First-principles data

crystal & symmetry & case & functional & remark & result \\
\hline
chalcopyrite In0.5Ga0.5Sb & - & - & r2SCAN+rVV10 & - & G-modulus 28 GPa; Young's modulus E 71 GPa \\
YNiH6 & R-3m, #166 & - & DFT (r2SCAN) & - & mass density 4.10 g/cm^3; crystal binding energy relative to isolated atoms 3.13 eV per atom; DOS(EF) 0.173 per eV per atom \\
silica & I-42d, #122 & element: O & r2SCAN, harmonic & - & RMS displacement of O along one axis at 298 K (r2SCAN) 0.113 Å \\
Sr21Nd6O26 (001) surface & I4/mmm, #139 & - & DFT (r2SCAN) & - & electron work function 2.96 eV \\
MgPt3O6 & C2/m, #12 & - & hybrid DFT (HSE06) & - & mean atomic volume 12.3 Å³ per atom \\
HfSnO3 & R3m, #160 & - & hybrid DFT (HSE06) & - & E_f -2.54 eV per atom \\
Sc4NbN5 & I4/m, #87 & - & DFT (r2SCAN) & - & minimum plasma frequency over polarization directions 4.23 eV; principal plasma energy ratio ħω_p,mid/ħω_p,max 0.73; solar absorptivity of a planar surface 50 %; daylight transmittance at a film thickness of 200 nm 2 %; localized surface plasmon resonance quality factor −ε1/ε2 at 555 nm 0.00; power reflection coefficient at 555 nm 15 % \\
PdBe2 & I4/mmm, #139 & - & DFT (r2SCAN) & - & G-modulus 74 GPa; Young's modulus E 192 GPa \\
LiLuO2 & R-3m, #166 & - & hybrid DFT (HSE06) & - & mean atomic volume 11.6 Å³ per atom \\
boron monosulfide (0001) surface & P63/mmc, #194 & - & r2SCAN+rVV10 & - & valence band maximum below the vacuum level 5.81 eV \\
Zn2AuInTe4 & Pmn21, #31 & - & DFT (r2SCAN) & - & κL along the highest-κ direction at 300 K (r2SCAN, BTE) 1.01 W/m-K \\
LiTi3C2O2 & R-3m, #166 & - & DFT (r2SCAN) & - & bulk modulus B0 184 GPa \\
ScSnS2 & R-3m, #166 & - & r2SCAN+rVV10, for the best-conducting or the mean polarisation & above a zero of ε1 at 1.95 eV that is too damped to count & lowest plasmon energy for the most conductive or the average polarisation 17.95 eV \\
Ta2Mn13Co8B6 & Fm-3m & - & DFT (r2SCAN) & - & mean atomic volume 10.8 Å³ per atom \\
BiCd2BF4 & I-4 & - & hybrid DFT (HSE06) & - & E_f -1.97 eV per atom \\
AlTi3Mo2N3 & P4/mmm, #123 & - & DFT (r2SCAN) & - & mean atomic volume 11.6 Å³ per atom \\
Al4As2S3 & Cmc21 & start: r²SCAN, carriers: electrons & G₀W₀@r2SCAN, with spin-orbit coupling where it matters, averaged at 300 K, over all directions & - & ⟨me*⟩ (G₀W₀) 0.50 m_e \\
Ti2O2N & C2/m, #12 & - & DFT (r2SCAN) & - & mass density 4.44 g/cm^3; decomposition energy ΔEd (compound minus competing phases) 29 meV atom⁻¹; crystal binding energy relative to isolated atoms 6.71 eV per atom; DOS(EF) 0.28 per eV per atom \\
MgInSbSe & Pmn21 & - & r2SCAN+rVV10 & - & mean atomic volume 30.5 Å³ per atom \\
CoBeB & P-62m, #189 & - & DFT (r2SCAN) & - & mean atomic volume 7.5 Å³ per atom \\
CoNi6Cu & Fm-3m & - & phonons alone in PBEsol, with the spins held in order, at 300 K & - & phonon-limited electrical resistivity at 300 K 2.18 μΩ·cm; phonon-limited electron mean free path at 300 K 62.6 nm \\
Pd4Cu2AgH3 & I4mm, #107 & - & r2SCAN+rVV10 & - & E_f -0.10 eV per atom \\
Li2Ni3O5 & C2/m, #12 & - & r2SCAN+U & the magnetic order is undecided & largest atomic magnetic moment 1.48 Bohr magnetons; magnetization 0.55 T; abs((N_↑ − N_↓)/(N_↑ + N_↓)) at EF 100 %; energy by which FM order is favored over the best competing order 1 meV per magnetic atom \\
ordered Ge0.5Si0.5O2 & P3121, #152 & - & DFT (r2SCAN) & - & mean atomic volume 13.0 Å³ per atom \\
MgZr3Tc8 & P3m1, #156 & - & DFT (r2SCAN) & - & mean atomic volume 16.8 Å³ per atom \\
CsRbPbSi & I41/a, #88 & - & DFT (r2SCAN) & - & E_f -0.25 eV per atom \\
SrNb2V2O11 & Cc, #9 & - & DFT (r2SCAN) & - & net magnetic moment μ 0.00 Bohr magnetons per atom \\
Ni2PdSn4 & R-3m, #166 & pair: Ni Pd & a learned potential, in random cells that it relaxed and DFT didn't & - & ordering energy ΔE_ord from a machine-learned interatomic potential, in cells optimised with that potential and not with DFT 18 meV atom⁻¹ \\
Cu5Zn3FeS9 & P31m, #157 & - & DFT (r2SCAN) & - & largest atomic magnetic moment 3.41 Bohr magnetons; magnetization 0.13 T; abs((N_↑ − N_↓)/(N_↑ + N_↓)) at EF 20 %; energy by which FM order is favored over the best competing order 6 meV per magnetic atom \\
CaLaRu & P4/mmm & (001) surface & DFT (r2SCAN) & - & surface energy per unit area 0.62 J m-2 \\
Ta8InSn & R-3m, #166 & - & DFT (r2SCAN) & - & net magnetic moment μ 0.00 Bohr magnetons per atom \\
TaSb & P-6m2, #187 & - & DFT (r2SCAN) & - & mass density 11.96 g/cm^3; crystal binding energy relative to isolated atoms 5.23 eV per atom; DOS(EF) 0.151 per eV per atom \\